DFT results

formula & symmetry & system & theory & remark & result \\
\hline
beta-Ga2O3 & C2/m & Fe on Ga's site, octahedral Ga site, charge +1, 2 unpaired electrons, no free-carrier scattering, averaged over directions & HSE06 (partly with r²SCAN force constants) + T-matrix and Boltzmann transport & the same calculation in r2SCAN missed its lab check on dopants that give free carriers; the defect's scattering is probably a little low; leaves out scattering by the defect's spin or reorientation; the change in the bonds probably reaches beyond the atoms calculated & defect density threshold for 10% suppression of κ_ph at T = 300 K 2.3e+20 cm^-3 \\
AlN & P63mc & Sn on Al's site at the threading mixed (a+c) dislocation, Burgers vector 1/3⟨11-23⟩, line along [0001], glide plane (1-100), lowest core structure found, one defect per 10.0 Å of line & r2SCAN & - & nearest-neighbor distance of Sn at the dislocation core, charge state -1 2.16 Å; net atomic charge of Sn at the dislocation core from Löwdin population analysis, charge state -1 1.03 e; distance from the dislocation core center to the most stable site, q = -1 3.7 Å; excess Voronoi volume, in the undecorated dislocation core, of the lowest-energy site for defect charge -1 15.1 % \\
hexagonal GaN & - & In_Ga-Si_Ga, charge +1, C1 symmetry, atom: the defect's Si, with 4 N as neighbours & r2SCAN & - & largest wavenumber from the one-atom partial Hessian (rest of the lattice frozen) 556 cm-1; Einstein-oscillator wavenumber ν̃_E for one atom vibrating along its second-stiffest axis in an otherwise rigid lattice 545 cm-1; Einstein wavenumber along the softest principal axis (all other atoms fixed) 526 cm-1 \\
Cu & Fm3̄m, cubic & atomic boron adsorbed on the (111) surface, unreconstructed, with the B step (close-packed, with a triangular microfacet), on the vicinal (332) surface with terraces 11.7 Å wide, one B per 7.6 Å of step, with B in the terrace's middle, bonded to 4 Cu of the terrace & PBEsol & - & Δz above the unrelaxed top layer of the terrace 1.02 Å; nearest B–Cu separation 1.86 Å \\